DFT results

* the gas-phase reaction Ca(thd)2 → Ca(thd) + thd, thd: 2,2,6,6-tetramethyl-3,5-heptanedionato: PBE0-D3(BJ) Ca-O bond length to the leaving ligand in the reactant 2.214 Å, total Mayer-Wiberg bond order to the leaving ligand 0.33, q_Bader(leaving ligand) in the reactant -0.83 e, vertical electronic dissociation energy (unrelaxed fragments) 561 kJ mol⁻¹